Calculated properties

According to DFT-LDA, the (11-20) SnCdTe2 surface in R-3m, no. 166 (6.5 Å film) has a work function Φ of 4.8 eV.
At the DFT (PBE) level, the (11-20) Al2NP surface in P3m1, no. 156 (7.0 Å film) shows an IP of 5.3 eV.
At the HSEsol level, a (010)-oriented surface of aluminum niobate (AlNbO4) in Pnc2, no. 30 (11.5 Å film) shows an IP of 8.4 eV.
According to PET-OMat-S (machine-learned potential), a (001)-oriented surface of krutaite (copper diselenide) (12.1 Å film) has a surface formation energy of 0.1 J/m2.
At the DFT (PBEsol) level, a neutral strontium vacancy in ordered Sr0.5Ca0.5 in P4/mmm, no. 123 (32-atom cell, Sr-rich) shows a ΔE_f of 1.1 eV.
According to DFT (PBEsol), the (11-20) surface of SnGe3 in P3m1 (4.2 Å film, hydrogen-capped) has an electron affinity χ of 2.9 eV.
At the HSE06@PBE level, the (001) KNaSe surface in Pnma, no. 62 (8.8 Å film) shows a calculated bandgap energy of 2.6 eV.
At the PBE+D3(BJ) level, a two-dimensional structure of ordered W0.5Mo0.5SSe in Cm, no. 8 (5 layers) shows a reciprocal of the direction-averaged inverse hole effective mass of 0.794 m0.
According to DFT (PBEsol), CsKNaAlH6 in F-43m, no. 216 has a bulk elastic modulus of 28 GPa.
According to HSE03, a sheet of CrCl3 in C2/m (2 layers) has a total magnetic moment per atom of 0.8 μ_B/atom.
At the PET-MAD-S 1.6 (machine-learned potential) level, the (010) ordered Ag2Se0.5Te0.5 surface in Pc, no. 7 (8.7 Å film) (remark: doubtful) shows a surface formation energy of 0.5 J/m2.
According to DFT (PBE), the (110) RuIrNiCu surface in Pmm2, no. 25 (6.5 Å film) has a work function Φ of 5.1 eV.